DFT (PBEsol) run on LaNi3 intermetallic [R-3m], +2% [1-100] uniaxial strain (remark: doubtful) finished: density of states within about 0.4 eV of the Fermi energy = 0.824 states/eV per atom